formula & system & method & remark & result \\
\hline
a-InGaO (In:Ga = 2:1) & O atom (bonded to 2 In and 2 Ga at 1.90 to 2.29 Å), defect-free, quenched sample 5 & r2SCAN & such values missed their lab check; a learned potential made the glass & ¹⁷O quadrupole coupling C_Q (eQV_zz/h) 2.44 MHz; electric field gradient asymmetry parameter 0.68 \\
a-InGaO (In:Ga = 3:1) & O atom (bonded to 3 In; 3.64 Å from the defect) at interstitial H (charge +1; as a hydroxyl; nearest metals In at 2.5 Å, In at 2.7 Å, In at 2.9 Å, In at 3.2 Å and In at 3.3 Å) & r2SCAN & such values missed their lab check; a learned potential made the glass & ¹⁷O quadrupole coupling C_Q (eQV_zz/h) 4.99 MHz; electric field gradient asymmetry parameter 0.22 \\
a-GaZnO (Ga:Zn = 1:2) & O atom (bonded to 2 Ga and 2 Zn at 1.87 to 2.25 Å), defect-free, quenched sample 7 & HSE06 on r2SCAN geometries & such values missed their lab check; a learned potential made the glass & ¹⁷O quadrupole coupling C_Q (eQV_zz/h) -4.16 MHz \\
amorphous oxide with a metal composition of In:Ga:Zn = 5:1:3 & O atom (bonded to 3 In and 1 Zn; 3.09 Å from the defect) at an O vacancy (charge 0; the missing O was bonded to 3 In and 1 Zn; nearest metals Zn at 1.7 Å, In at 2.0 Å, In at 2.2 Å, In at 2.8 Å and Zn at 3.0 Å) & LAK on r2SCAN geometries & such values missed their lab check; a learned potential made the glass; it may ionize in a larger cell & ¹⁷O quadrupole coupling C_Q (eQV_zz/h) 2.17 MHz \\
a-InZnO (In:Zn = 5:1) & O atom (bonded to 4 In; 1.98 Å from the defect) at an O vacancy holding one H (charge -1; as H on metal; the missing O was bonded to 3 In; nearest metals In at 1.7 Å, In at 2.0 Å, In at 2.3 Å, In at 2.9 Å and Zn at 3.4 Å) & r2SCAN & such values missed their lab check; a learned potential made the glass; the structure isn't a minimum in HSE06; it may ionize in a larger cell; metals trap two of the electrons, and in HSE06 such forms are almost never as stable as charge +1 & ¹⁷O quadrupole coupling C_Q (eQV_zz/h) -1.89 MHz; electric field gradient asymmetry parameter 0.49 \\
amorphous In-Ga-Zn oxide (In:Ga:Zn = 2:1:3) & O atom (bonded to 2 Ga and 1 Zn at 1.84 to 2.00 Å), defect-free, quenched sample 6 & r2SCAN & such values missed their lab check; a learned potential made the glass & ¹⁷O quadrupole coupling C_Q (eQV_zz/h) 4.02 MHz; electric field gradient asymmetry parameter 0.85 \\
amorphous oxide with a metal composition of In:Ga:Zn = 3:2:1 & O atom (bonded to 2 In, 1 Ga and 1 Zn; 2.52 Å from the defect) at an O vacancy (charge 0; the missing O was bonded to 1 In, 2 Ga and 1 Zn; nearest metals Ga at 1.8 Å, In at 1.8 Å, Zn at 2.5 Å, Ga at 2.5 Å and Ga at 3.5 Å) & r2SCAN & such values missed their lab check; a learned potential made the glass & ¹⁷O quadrupole coupling C_Q (eQV_zz/h) 1.88 MHz; electric field gradient asymmetry parameter 0.18 \\
a-InZnO (In:Zn = 1:2) & O atom (bonded to 1 In and 3 Zn; 3.39 Å from the defect) at an O vacancy with one H 3.9 Å away (charge -1; as H on metal; the missing O was bonded to 1 In and 3 Zn; the metals nearest to the vacant site are In at 1.7 Å, Zn at 1.8 Å, In at 2.4 Å, In at 2.5 Å and Zn at 3.2 Å) & HSE06 on r2SCAN geometries & such values missed their lab check; a learned potential made the glass; it may ionize in a larger cell; metals trap two of the electrons, and in HSE06 such forms are almost never as stable as charge +1; includes a lasting rearrangement of the glass & ¹⁷O quadrupole coupling C_Q (eQV_zz/h) 2.66 MHz \\
amorphous oxide with a metal composition of In:Ga:Zn = 2:1:2 & O atom (bonded to 3 In and 1 Ga; 3.24 Å from the defect) at an O vacancy holding two H (charge +2; as one H on metal and a hydroxyl; the missing O was bonded to 3 In and 1 Zn; nearest metals Zn at 1.9 Å, In at 2.1 Å, In at 2.2 Å, Ga at 3.7 Å and In at 3.8 Å) & LAK on r2SCAN geometries & such values missed their lab check; a learned potential made the glass & ¹⁷O quadrupole coupling C_Q (eQV_zz/h) -4.20 MHz \\
amorphous oxide with a metal composition of In:Ga:Zn = 2:3:1 & O atom (bonded to 1 In and 2 Ga; 2.75 Å from the defect) at an O vacancy (charge +2; the missing O was bonded to 2 In and 2 Ga; nearest metals Ga at 2.4 Å, In at 2.5 Å, Ga at 2.6 Å, In at 2.9 Å and In at 3.6 Å) & r2SCAN & such values missed their lab check; a learned potential made the glass & ¹⁷O quadrupole coupling C_Q (eQV_zz/h) 4.03 MHz; electric field gradient asymmetry parameter 0.54 \\
amorphous In-Ga-Zn oxide (In:Ga:Zn = 3:1:2) & O atom (bonded to 1 In, 1 Ga and 1 Zn; 3.23 Å from the defect) at an O vacancy (charge 0; the missing O was bonded to 1 In and 2 Zn; nearest metals Zn at 1.7 Å, Zn at 1.8 Å, In at 1.8 Å, In at 3.2 Å and Ga at 3.5 Å) & LAK on r2SCAN geometries & such values missed their lab check; a learned potential made the glass; the sign means little, as η is near 1 & ¹⁷O quadrupole coupling C_Q (eQV_zz/h) 5.06 MHz \\
a-InZnO (In:Zn = 2:1) & O atom (neighbours Zn at 1.90 Å (which has 4 O), In at 2.07 Å (4 O), In at 2.10 Å (6 O); 3.11 Å from the defect) at an O vacancy holding two H (charge 0; as two H on metals; the missing O was bonded to 3 In and 1 Zn; nearest metals In at 2.0 Å, In at 2.1 Å, In at 2.4 Å, Zn at 2.7 Å and In at 3.3 Å) & HSE06 on r2SCAN geometries & such values missed their lab check; a learned potential made the glass & ¹⁷O quadrupole coupling C_Q (eQV_zz/h) 4.70 MHz; electric field gradient asymmetry parameter 0.65 \\
amorphous Ga-Zn oxide (Ga:Zn = 5:1) & O atom (bonded to 2 Ga and 1 Zn; 3.78 Å from the defect) at an O vacancy holding two H (charge 0; as two H on metals; the missing O was bonded to 3 Ga; nearest metals Ga at 1.9 Å, Ga at 2.1 Å, Ga at 2.6 Å, Ga at 3.0 Å and Ga at 3.4 Å) & r2SCAN & such values missed their lab check; a learned potential made the glass; the sign means little, as η is near 1 & ¹⁷O quadrupole coupling C_Q (eQV_zz/h) 4.37 MHz; electric field gradient asymmetry parameter 0.99 \\
a-InZnO (In:Zn = 1:5) & O atom (bonded to 4 Zn at 1.99 to 2.06 Å), defect-free, quenched sample 6 & r2SCAN & such values missed their lab check; a learned potential made the glass & ¹⁷O quadrupole coupling C_Q (eQV_zz/h) -3.26 MHz; electric field gradient asymmetry parameter 0.55 \\
a-GaZnO (Ga:Zn = 1:1) & O atom (bonded to 1 Ga and 2 Zn; 3.47 Å from the defect) at interstitial H (charge -1; as a hydroxyl; nearest metals Ga at 2.5 Å, Ga at 2.6 Å, Zn at 2.6 Å, Zn at 2.9 Å and Zn at 3.4 Å) & LAK on r2SCAN geometries & such values missed their lab check; a learned potential made the glass; metals trap two of the electrons; includes a lasting rearrangement of the glass & ¹⁷O quadrupole coupling C_Q (eQV_zz/h) 3.78 MHz \\
a-InGaO (In:Ga = 1:1) & O atom (bonded to 3 In and 1 Ga; 2.88 Å from the defect) at an O vacancy with one H 3.2 Å away (charge -1; as H on metal; the missing O was bonded to 3 In and 1 Ga; the metals nearest to the vacant site are Ga at 1.7 Å, In at 1.8 Å, In at 2.5 Å, Ga at 3.6 Å and Ga at 3.7 Å) & r2SCAN & such values missed their lab check; a learned potential made the glass; metals trap two of the electrons, and in HSE06 such forms are almost never as stable as charge +1 & ¹⁷O quadrupole coupling C_Q (eQV_zz/h) 2.75 MHz; electric field gradient asymmetry parameter 0.88 \\
a-GaZnO (Ga:Zn = 1:5) & O atom (bonded to 4 Zn at 1.96 to 2.12 Å), defect-free, quenched sample 4 & r2SCAN & such values missed their lab check; a learned potential made the glass & ¹⁷O quadrupole coupling C_Q (eQV_zz/h) 3.49 MHz; electric field gradient asymmetry parameter 0.27 \\
amorphous oxide with a metal composition of In:Ga:Zn = 3:1:1 & O atom (bonded to 1 In and 2 Ga; 2.79 Å from the defect) at an O vacancy holding one H (charge +1; as H on metal; the missing O was bonded to 2 In and 1 Ga; nearest metals Ga at 1.8 Å, In at 2.1 Å, In at 2.6 Å, In at 3.2 Å and In at 3.7 Å) & LAK on r2SCAN geometries & such values missed their lab check; a learned potential made the glass & ¹⁷O quadrupole coupling C_Q (eQV_zz/h) 3.44 MHz \\
a-GaZnO (Ga:Zn = 2:1) & O atom (bonded to 2 Ga and 1 Zn; 3.13 Å from the defect) at interstitial H (charge +1; as a hydroxyl; nearest metals Ga at 2.3 Å, Zn at 2.6 Å, Zn at 2.6 Å, Ga at 3.1 Å and Zn at 3.1 Å) & HSE06 on r2SCAN geometries & such values missed their lab check; a learned potential made the glass & ¹⁷O quadrupole coupling C_Q (eQV_zz/h) 3.83 MHz \\
a-InGaO (In:Ga = 1:2) & O atom (bonded to 1 In and 2 Ga; 3.45 Å from the defect) at an O vacancy (charge 0; the missing O was bonded to 1 In and 2 Ga; nearest metals In at 1.6 Å, Ga at 1.7 Å, Ga at 2.4 Å, Ga at 3.2 Å and Ga at 3.7 Å) & HSE06 on r2SCAN geometries & such values missed their lab check; a learned potential made the glass & ¹⁷O quadrupole coupling C_Q (eQV_zz/h) 5.62 MHz \\
glassy In$_2$O$_3$ & O atom (bonded to 4 In at 2.15 to 2.23 Å), defect-free, quenched sample 6 & r2SCAN & such values missed their lab check; a learned potential made the glass & ¹⁷O quadrupole coupling C_Q (eQV_zz/h) 1.28 MHz; electric field gradient asymmetry parameter 0.43 \\
amorphous In-Ga-Zn oxide (In:Ga:Zn = 1:4:1) & O atom (bonded to 1 In and 2 Ga; 2.90 Å from the defect) at an O vacancy (charge 0; the missing O was bonded to 1 In and 2 Ga; nearest metals Ga at 1.8 Å, In at 1.8 Å, Ga at 2.6 Å, Ga at 3.3 Å and Ga at 3.3 Å) & HSE06 on r2SCAN geometries & such values missed their lab check; a learned potential made the glass & ¹⁷O quadrupole coupling C_Q (eQV_zz/h) 5.47 MHz \\
amorphous oxide with a metal composition of In:Ga:Zn = 4:1:1 & O atom (bonded to 4 In; 3.10 Å from the defect) at an O vacancy holding one H (charge -1; as H on metal; the missing O was bonded to 3 In; nearest metals In at 2.0 Å, In at 2.1 Å, In at 2.3 Å, In at 3.1 Å and In at 3.3 Å) & LAK on r2SCAN geometries & such values missed their lab check; a learned potential made the glass; metals trap two of the electrons, and in HSE06 such forms are almost never as stable as charge +1; includes a lasting rearrangement of the glass & ¹⁷O quadrupole coupling C_Q (eQV_zz/h) 1.35 MHz \\
amorphous Ga2O3 & O atom (bonded to 3 Ga; 3.51 Å from the defect) at an O vacancy holding one H (charge -1; as H on metal; the missing O was bonded to 3 Ga; nearest metals Ga at 1.4 Å, Ga at 1.5 Å, Ga at 2.6 Å, Ga at 2.8 Å and Ga at 3.4 Å) & r2SCAN & such values missed their lab check; a learned potential made the glass; the structure isn't a minimum in HSE06; metals trap two of the electrons & ¹⁷O quadrupole coupling C_Q (eQV_zz/h) 5.83 MHz; electric field gradient asymmetry parameter 0.42 \\